{"formula": "ZrMnMgS4", "sg": "Imma", "xc": "HSE06", "calculated least direct gap [eV]": 1.03}
{"formula": "BeSeO4·4H2O", "sg": "Cmce", "xc": "r2SCAN+rVV10", "calculated least direct gap [eV]": 4.93}
{"formula": "SbBrO2F6", "sg": "P2/c", "xc": "HSE06", "calculated least direct gap [eV]": 3.78, "calculated band gap with spin-orbit coupling [eV]": 3.75, "calculated least direct gap with spin-orbit coupling [eV]": 3.78}
{"formula": "PuTl3Rb3Br8", "sg": "R-3m", "xc": "HSE06", "calculated least direct gap [eV]": 1.10}
{"formula": "NbLaBa2O6", "sg": "R-3", "xc": "r2SCAN", "calculated least direct gap [eV]": 3.74}
{"formula": "N-Nb2O5", "xc": "HSE06", "calculated least direct gap [eV]": 3.49, "calculated band gap with spin-orbit coupling [eV]": 3.04, "lab value": "Nb2O5 (amorphous): band gap 3.4 eV; Nb2O5 (orthorhombic, Pbam): band gap 3.5 eV"}
{"formula": "B2O3-I", "xc": "r2SCAN", "calculated least direct gap [eV]": 7.58}
{"formula": "FeSnF6", "sg": "P-1", "xc": "HSE06", "calculated least direct gap [eV]": 2.51, "calculated band gap with spin-orbit coupling [eV]": 2.51}
{"formula": "orthoferrite FeYO3", "xc": "GW (G₀W₀@r2SCAN)", "calculated least direct gap [eV]": 2.93, "calculated band gap with spin-orbit coupling [eV]": 2.86, "quasiparticle weight at valence top": 0.72, "quasiparticle weight at conduction bottom": 0.65, "lab value": "band gap 2.6 eV (n-type electrode), band gap 2.6 eV"}
{"formula": "Nb3O2Cl5", "sg": "Pnnm", "xc": "r2SCAN", "calculated least direct gap [eV]": 1.10}
{"formula": "CsK2FeCl5", "sg": "I4/mcm", "xc": "r2SCAN+U+rVV10", "calculated least direct gap [eV]": 2.96}
{"formula": "C34H31NO2", "sg": "P1", "xc": "HSE06", "calculated least direct gap [eV]": 4.93, "calculated band gap with spin-orbit coupling [eV]": 4.91}